DFT results

ordered In0.5Al0.5P0.25Sb0.75 (space group P-4m2, no. 115) / GGA-PBEsol / CBM effective mass: 0.05 m_0
GePtO4 (space group I41md, no. 109) / GGA-PBEsol / lowest q = 0 optical phonon frequency ν_opt (minus sign if imaginary): -31.70 cm⁻¹
Ca2CdSO6 (space group R-3) / PET-OMat-S (machine-learned potential) / volume: 11.6 Å³ per atom
ordered Mg0.75Cd0.25 (space group Fm-3m, no. 225) / HSE (remark: without LO-TO splitting) / highest Γ-point phonon frequency: 229 cm⁻¹
ordered Al0.25In0.75P (space group Cm, no. 8) / GGA-PBEsol / shear modulus (VRH average): 34.27 GPa / Hill Young's modulus EH: 88.60 GPa / highest zone-center phonon frequency of the computed cell: 394.8 cm⁻¹ / E_mix (ref. InP and AlP, both P63mc): 14.01 meV atom⁻¹ / Poisson's ratio (Voigt–Reuss–Hill average): 0.293 / hardness (Vickers, empirical estimate): 5.175 GPa
Tl3La3S3TeSe2 (space group Cm, no. 8), sheared by +3.6% between the [100] and [010] axes / GGA-PBEsol / lowest q = 0 optical phonon frequency ν_opt (minus sign if imaginary): 32.07 cm⁻¹ / ε∞ (isotropic average): 8.091 / isotropically averaged refractive index n(λ → ∞): 2.844
BeSe (space group P4/nmm, no. 129) / PBEsol+D3 / volume: 17.6 Å³ per atom
BeHgS2 (space group Cm), -0.75% biaxial strain in the (001) plane / GGA-PBEsol / lowest q = 0 optical phonon frequency ν_opt (minus sign if imaginary): 22.42 cm⁻¹
HgNa2Cs2Sb2 (space group R-3m, no. 166) / HSE / calculated smallest direct gap: 1.315 eV / harmonic average of the effective mass of holes over crystal directions: 1.300 m_0
Sn2Pb3MgTe6 (space group C2/m, no. 12), at 4 GPa / r²SCAN / volume: 30.2 Å³ per atom
InPdSb (space group P3m1, no. 156) / HSE / electronic DOS in a window of about ±0.2 eV centered on the Fermi energy: 0.331 states/eV per atom / Fermi-surface average of vF: 10.61 10⁵ m/s
Cd3HgSTe3 (space group P3m1), -1% uniaxial strain along [11-20] / GGA-PBEsol / volume: 31.7 Å³ per atom
L10 CuAu / optB88-vdW (remark: without LO-TO splitting) / highest Γ-point phonon frequency: 189 cm⁻¹
Nb2GaC MAX phase (space group P63/mmc) / HSE / electronic DOS in a window of about ±0.2 eV centered on the Fermi energy: 0.339 states/eV per atom
ordered WGe0.2Si0.8 (space group P4/mmm, no. 123) / HSE (remark: doubtful) / electronic DOS in a window of about ±0.2 eV centered on the Fermi energy: 0.730 states/eV per atom
PdY (space group Cmcm, no. 63), [010] axis strained uniaxially by -2.4% / r²SCAN / lowest q = 0 optical phonon frequency ν_opt (minus sign if imaginary): 92.28 cm⁻¹
Pb5Sn3O12 (space group P1, no. 1), (001)-plane biaxial strain: +1% / r²SCAN / longest O bond length in the first coordination shell: 2.360 angstrom / strain along the (001) plane normal: -0.772 %
SnZn3Mg3O8 (space group C2/m, no. 12) / r²SCAN / formation energy: -2.12 eV per atom
ZrSr6Se8 (space group Fm-3m, no. 225) / r²SCAN / formation energy: -2.21 eV per atom
IrTlTe2 (space group P-3m1, no. 164) / r²SCAN / density: 9.713 g/cm3 / average nearest-neighbor distance: 2.888 angstrom / lattice parameter a: 4.073 angstrom / lattice constant c: 7.754 angstrom / average of the 14 shortest interatomic distances from the Tl site: 3.793 angstrom
BiTeF (space group P3m1, no. 156) / rVV10 / volume: 25.8 Å³ per atom
Al2Sr3S6 (space group I4/mmm, no. 139) / TM / formation energy: -1.70 eV per atom
Zr2MgO5 (space group Cmcm, no. 63) / HSE / calculated smallest direct gap: 6.185 eV
Ti6CdLi2C3 (space group Cm, no. 8) / vdW-DF-C09 (remark: doubtful: it includes the strain energy of another functional's geometry) / formation energy: -0.50 eV per atom
Sn4SrSe3S2 (space group Immm, no. 71) / PET-OMAD-S (machine-learned potential) / volume: 26.1 Å³ per atom
ordered In0.25Ga0.75Te0.75S0.25 (space group P3m1, no. 156), at 2 GPa / MACE-MPA-0+D3(BJ) (machine-learned potential) / volume: 27.4 Å³ per atom
SnPb2Ba3S6 (space group C2, no. 5) / WC / volume: 28.8 Å³ per atom
HfVF6 (space group Fm-3m), on the lattice of HfNbF6 / PBEsol+DMFT / maximum PM-phase persistent d-shell moment: 2.969 Bohr magnetons / highest instantaneous on-site magnetic moment of the d electrons: 2.999 Bohr magnetons
ordered BeHg2Te0.5Se2.5 (space group Cm, no. 8) / r²SCAN / volume: 25.5 Å³ per atom
HfV2Al4 (space group I4/mmm) / HSE03+SOC / volume: 15.5 Å³ per atom
ordered Ge0.2Si0.8 (space group C2/m, no. 12) / GGA-PBEsol / formation energy: 0.01 eV per atom
ordered Cd0.25Hg0.75Se0.5Te0.5 (space group Cmm2, no. 35) / LDA (remark: doubtful: it includes the strain energy of another functional's geometry) / formation energy: -0.22 eV per atom